First-principles data

With DFT (r2SCAN), we obtain for a Zn atom (bonded to 4 O; 3.75 Å from the defect) at interstitial H (charge -1; as H on metal; nearest metals Zn at 1.8 Å, In at 1.9 Å, In at 2.9 Å, In at 3.3 Å and In at 3.4 Å) in amorphous 10:1:1 indium-gallium-zinc oxide (remark: such values missed their lab check; a learned potential made the glass; the structure isn't a minimum in HSE06; usually not the lowest form at this charge) a ⁶⁷Zn C_Q of -19.7 MHz and an EFG asymmetry parameter η of 0.70.
Calculations on the aqueous cleavage of the Si-N bond of Si(OSiH3)2(NH2)-NHSiH3 (a cluster model of silicon oxynitride) by two HF (3 further explicit waters, etchant at 1 mol/L, its parts already together, associative path) with r2SCAN-D4/SMD//B3LYP-D4 (remark: this method missed its lab check) yield a Gibbs free energy of the reactant complex relative to the separated reactants at 25 °C of 0.2 kJ/mol, a G(TS1) − G(separated reactants) for Si–F bond formation with H transfer at 25 °C of 7.4 kJ/mol, a relative Gibbs energy of intermediate 1 (adduct, 25 °C, separated reactants = 0) of -36.1 kJ/mol, a relative Gibbs energy of TS2 (2 H transfers, 25 °C, separated reactants = 0) of -22.5 kJ/mol, a G_rel of intermediate 2 (adduct, 25 °C, reference: reactants at infinite separation) of -22.3 kJ/mol and an Int3 adduct free energy vs. free reactants (25 °C) of -80.2 kJ/mol.
Calculations on the reaction Ti(NMe2)4 → Ti(NMe2)3* + NMe2* (dissociative adsorption) on Ag(111) surface, no adsorbates or surface termination groups (periodic surface cell, 1.15 nm²) with rev-vdW-DF2//r2SCAN+rVV10 (remark: r2SCAN+rVV10 missed its lab check on barriers) yield an Ea from the adsorbed state of 1.23 eV, a relative energy of the transition state (zero = separated reactants) of 0.46 eV, a reverse barrier height Eb,rev of 0.49 eV and an effective energy barrier (largest climb from any state to any later state on the path) of 1.23 eV.
Calculations on the substitutional-interstitial Cu-H pair (Cu on the Ru site) in hexagonal elemental ruthenium in P63/mmc (1.89 Å pair in a 96-site cell, 4 host atoms common to both first shells, H–Ru coordination number 5) with PBEsol on rescaled r2SCAN geometries (remark: not checked against measurements) yield a binding energy Eb (positive values indicate an attractive interaction) of 0.058 eV.
With PBEsol on HSE06 geometries, we obtain for a F-for-O substitution next to a Ti-for-Hf substitution (F_O–Ti_Hf) in orthorhombic hafnium dioxide in Pca21 (charge 0, spin 1/2, on the O site with 3 Hf at a mean 2.10 Å, about C1 symmetry, nucleus: Ti with 6 O at 2.04 to 2.39 Å and 1 F at 2.15 Å, part of the defect and with the most spin) (remark: not checked against measurements; the electron may be partly the host's own) a nuclear quadrupole coupling constant CQ of ⁴⁷Ti of 45.0 MHz.
Calculations on an O atom (neighbours Ga at 2.00 Å (which has 4 O), In at 2.15 Å (5 O), In at 2.24 Å (6 O), In at 2.39 Å (6 O); 2.19 Å from the defect) at an O vacancy (charge +2; the missing O was bonded to 1 In and 3 Ga; nearest metals Ga at 2.2 Å, Ga at 2.3 Å, Ga at 2.3 Å, In at 2.7 Å and Ga at 3.0 Å) in amorphous indium gallium oxide with an atomic In:Ga ratio of 1:1 with DFT (r2SCAN) (remark: not checked against measurements; a learned potential made the glass; without the cell's charged background, about 0.2 eV higher per unit of positive charge; with the core hole its sign may differ) yield an initial-state chemical shift of the O 1s binding energy from its mean in the defect-free film of 0.53 eV and an initial-state O 1s core-level shift (CLS) from the same atom's binding energy in the pristine structure of 0.84 eV.
With HISS, we obtain for an O self-interstitial (O_i) in β-gallia in C2/m (total magnetic moment 0 μB for q = 0 and 1 μB for q = -1, metastable configuration at q = 0) (remark: a lower electronic state was found; one charge is never the lowest (negative U); one vibration describes it poorly; the host also self-traps holes; such barriers missed their lab check, and real ones can be far lower) a classical barrier for hole capture at charge state -1 (configuration-coordinate diagram) of 0.39 eV.
Calculations on a Li-for-In substitution (Li_In) in monoclinic Al7InN8 in Cm (atomically ordered alloy) with DFT (r2SCAN) (remark: this charge state isn't settled) yield a nearest-neighbour Li–N distance, charge state +3 of 1.77 Å, a Li displacement from the ideal lattice site, charge state +3 of 1.03 Å, a nearest-neighbour Li–N distance, charge state -1 of 1.93 Å, a Li displacement from the ideal lattice site, charge state -1 of 0.20 Å, a nearest-neighbour Li–N distance, charge state -2 of 1.99 Å and a Li displacement from the ideal lattice site, charge state -2 of 0.02 Å.
With hybrid DFT (HSE06), we obtain for a Pd-for-Ti substitution (Pd_Ti) in rutile titanium(IV) oxide (N↑ − N↓ equivalent to 1 μB at q = -1 and 2 μB at q = -2) (remark: depends on the cell's size) a (−2/−1) CTL above the VBM of 2.08 eV and a (−2/−1) CTL below the CBM of 1.34 eV.
Calculations on the Si-Si bond of SiF2-Si on an edge of an H-terminated ten-atom silicon cluster (a (100) surface model), oxidized by H2O2 in the presence of HF in water (3 additional explicit water molecules, 1 M preassociated etchant, stepwise oxidation) with ωB97M-V/C-PCM//B3LYP-D4 (remark: this method missed its lab check; in ωB97M-V/SMD it lies below a neighboring minimum, so is no barrier from that side) yield a G(TS1) − G(separated reactants) for Si–O bond formation with H transfer at 25 °C of 46.6 kJ/mol.
With r2SCAN on HSE06 geometries, we obtain for C on O's site next to Sn on In's site in bixbyite In2O3 in Ia-3 (charge 0, spin 1/2, on the In site with 6 O at a mean 2.18 Å, about C1 symmetry, nucleus: Sn with 5 O at 2.09 to 2.16 Å and 1 C at 2.12 Å, part of the defect, 2.12 Å from the atom with the most spin) (remark: the isotropic part lacks core polarization) a Fermi contact term of the ¹¹⁹Sn hyperfine interaction of 523 MHz and a ¹¹⁹Sn dipolar hyperfine coupling T (A∥ = a_iso + 2T) of 9.02 MHz.
With DD-r2SCAN, we obtain for a C-for-O substitution (C_O) in hexagonal lanthanum(III) oxide in P-3m1 (total magnetic moment 0 μB for q = +6 and 1 μB for q = +5, metastable configuration at q = +5) (remark: it has rearranged away from the named sites; one charge is never the lowest (negative U); an unsure charge correction) a mass-weighted structural difference ΔQ = (Σ mi ΔR_i²)^½ between charge states +6 and +5 of 6.72 amu^½ Å and a largest single-atom relaxation between charge states +6 and +5 of 0.71 Å.
Calculations on an O atom (bonded to 3 Ga; 3.61 Å from the defect) at interstitial H (charge -1; as H on metal; nearest metals Ga at 1.6 Å, Ga at 2.3 Å, Ga at 2.4 Å, Ga at 2.9 Å and In at 3.2 Å) in amorphous In-Ga oxide (In:Ga = 1:5) with HSE06 on r2SCAN geometries (remark: such values missed their lab check; a learned potential made the glass; usually not the lowest form at this charge) yield a C_Q (e²qQ/h) of ¹⁷O of 6.54 MHz.
Calculations on gaseous NbCl5(NCMe)⁻ (doublet, in loosely held pieces, anion of: (acetonitrile)pentachloroniobium) with ωB97X-D3(BJ) yield a Hirshfeld charge of the niobium atom of 0.57 e, an algebraically smallest Hirshfeld charge of an individual chlorine atom of -0.36 e, a most positive Hirshfeld charge on a single Cl atom of -0.24 e, a Hirshfeld spin population on the Nb atom of 0.81, a minimum Hirshfeld atomic spin population ρs(Cl) of 0.00 and a max. Hirshfeld spin on any one Cl atom of 0.06.
With HSE06 on r2SCAN geometries, we obtain for an O atom (bonded to 1 Ga and 3 Zn; 3.01 Å from the defect) at an O vacancy with one H 2.3 Å away (charge -1; as H on metal; the missing O was bonded to 1 Ga and 3 Zn; the metals nearest to the vacant site are Zn at 1.3 Å, Ga at 1.5 Å, Zn at 2.0 Å, Zn at 2.4 Å and Zn at 3.5 Å) in amorphous gallium zinc oxide with an atomic Ga:Zn ratio of 1:5 (remark: such values missed their lab check; a learned potential made the glass; metals trap two of the electrons, and in HSE06 such forms are almost never as stable as charge +1) a C_Q (e²qQ/h) of ¹⁷O of 2.58 MHz.
With harmonic transition-state theory on RPBE//rev-vdW-DF2, we obtain for the reaction Ir(C2H4)2(Cp)* → Ir(cyclo[CCHCHCHCH])(C2H4)2* + H* on Ir(211) precovered with 1.6 (Cp) per nm² (cell cross-section 1.82 nm^2) (remark: may be too fast, as any rise to the separated fragments isn't counted) a log10(reaction probability per collision from the gas) at 300 °C, site blocking by the layer ignored of -16.7.